| compound | space group | system | method | remark | result |
|---|---|---|---|---|---|
| CrMo2CN2 | P-6m2 | - | DFT-PBEsol | - | density of states within about 0.2 eV of the Fermi level 0.557 states/eV per atom; shear modulus (Hill average) 226.9 GPa; Young's modulus (Hill average) 566.4 GPa; elastic constant C11 680.0 GPa; elastic constant C12 195.3 GPa; elastic constant C13 189.9 GPa |
| ScTi2Ru3(101) | P4/mmm | film 11.7 angstroms in thickness | DFT-HSE06 | - | density of states within about 0.2 eV of the Fermi level 0.286 states/eV per atom |
| SnSi3C | Imm2 | - | OFR2 | - | density of states within about 0.2 eV of the Fermi level 0.083 states/eV per atom |
| HfTaS2Se2 | P2/m | sheet, 1 layer | r2SCAN+D3(BJ) | - | density of states within about 0.2 eV of the Fermi level 0.355 states/eV per atom |
| V3Cu(100) | Cmmm | film 9.2 angstroms in thickness | optPBE-vdW | - | density of states within about 0.2 eV of the Fermi level 1.149 states/eV per atom |
| Sr2NbO4 | I4/mmm | (100) surface, 10.0 Å film | DFT-PBEsol | - | density of states within about 0.2 eV of the Fermi level 0.415 states/eV per atom |
| TiMoGe4 | F222 | - | DFT-HSE06 | - | density of states within about 0.2 eV of the Fermi level 0.293 states/eV per atom |
| Mg2Pd2Ga3 | - | (001)-oriented slab, ~12 Å thick, indexed on the ordered crystal's axes, outermost Ga replaced by In | HSE12s | - | density of states within about 0.2 eV of the Fermi level 0.420 states/eV per atom |
| RuO2(100) | P42/mnm | film 11.2 angstroms in thickness | DFT-r2SCAN | - | density of states within about 0.2 eV of the Fermi level 0.541 states/eV per atom |
| Rh5Ge2Si(100) | Pbam | film 10.7 angstroms in thickness | HISS | - | density of states within about 0.2 eV of the Fermi level 0.397 states/eV per atom |
| Np(100) | P4/nmm | film 11.4 angstroms in thickness | LDA+SOC | - | density of states within about 0.2 eV of the Fermi level 3.106 states/eV per atom |
| SnMoSe3Te | Pm | nanosheet, number of layers: 1 | DFT-HSE06 | - | density of states within about 0.2 eV of the Fermi level 0.178 states/eV per atom |
| Y2Pt2Bi | P4/mbm | - | DFT-PBEsol | doubtful | density of states within about 0.2 eV of the Fermi level 0.417 states/eV per atom |
| ZrSb(010) | Cmcm | film 15.6 angstroms in thickness | mTASK | - | density of states within about 0.2 eV of the Fermi level 0.563 states/eV per atom |
| YAu4Zn3(10-10) | R-3m | film 5.1 angstroms in thickness | N12 | - | density of states within about 0.2 eV of the Fermi level 0.496 states/eV per atom |
| PtCu2(001) | I41/amd | film 22.3 angstroms in thickness | DFT-r2SCAN | - | density of states within about 0.2 eV of the Fermi level 0.458 states/eV per atom |
| MgTbNi(001) | Cmcm | film 9.8 angstroms in thickness | DFT-PBEsol | - | density of states within about 0.2 eV of the Fermi level 2.923 states/eV per atom; spin polarisation near the Fermi level -72.91 %; largest spin moment on one atom 5.898 μB |
| Nb2FePd | P4/mmm | - | TM | - | density of states within about 0.2 eV of the Fermi level 0.850 states/eV per atom; mean Fermi velocity 3.518 10⁵ m/s |
| MgIrRhAl(110) | F-43m | film 8.5 angstroms in thickness | DFT-r2SCAN | doubtful | density of states within about 0.2 eV of the Fermi level 0.527 states/eV per atom |
| ordered Mg2In2.5Ga0.5(110) | P4/mmm | film 9.1 angstroms in thickness | HSE12s | - | density of states within about 0.2 eV of the Fermi level 0.393 states/eV per atom |
| CaCu9Cd2 | - | (100)-oriented slab, approximately 8 Å thick, with Hg on the outermost Cd sites | SG4 | - | density of states within about 0.2 eV of the Fermi level 0.375 states/eV per atom |
| Ba4Mg5Y | - | (110)-oriented slab, ~12 Å thick, indexed on the ordered crystal's axes, outermost Ba replaced by Sr | DFT-HSE06 | - | density of states within about 0.2 eV of the Fermi level 0.880 states/eV per atom |
| Ag8Cu | P-31m | - | DFT-PBEsol | - | density of states within about 0.2 eV of the Fermi level 0.237 states/eV per atom; shear modulus (Hill average) 32.80 GPa; Young's modulus (Hill average) 90.34 GPa; elastic constant C11 179.7 GPa; elastic constant C12 100.3 GPa; elastic constant C13 86.55 GPa |
| Ta6Ni7(10-11) | R-3m | film 12.3 angstroms in thickness | DFT-HSE06 | - | density of states within about 0.2 eV of the Fermi level 0.668 states/eV per atom |
| Sc2Te | - | (100) film, about 8 Å thick | DFT-PBEsol | - | density of states within about 0.2 eV of the Fermi level 1.360 states/eV per atom |
| Au8Ag3In2 | Cmmm | (110) surface, 7.0 Å film | AM05 | - | density of states within about 0.2 eV of the Fermi level 0.346 states/eV per atom |
| MgAg5Ga6(010) | C2/m | film 13.2 angstroms in thickness | MVS | - | density of states within about 0.2 eV of the Fermi level 0.334 states/eV per atom |
| BaRh2In | - | (10-10)-oriented slab, ~12 Å thick, indexed on the ordered crystal's axes, outermost Rh replaced by Ir | DFT-r2SCAN | - | density of states within about 0.2 eV of the Fermi level 0.600 states/eV per atom |
| LaAu2ZnGa2(11-20) | P-3m1 | film 8.7 angstroms in thickness | BEEF-vdW | - | density of states within about 0.2 eV of the Fermi level 0.681 states/eV per atom |
| Sc2Zn | I4/mmm | (100) surface, 6.5 Å film | DFT-HSE06 | - | density of states within about 0.2 eV of the Fermi level 0.842 states/eV per atom |
| AgCu2 | I4/mmm | (110) surface, 3.8 Å film | vdW-DF-C09 | - | density of states within about 0.2 eV of the Fermi level 0.360 states/eV per atom |
| Hf2O(001) | Pnnm | film 7.9 angstroms in thickness | vdW-DF-cx | - | density of states within about 0.2 eV of the Fermi level 0.667 states/eV per atom |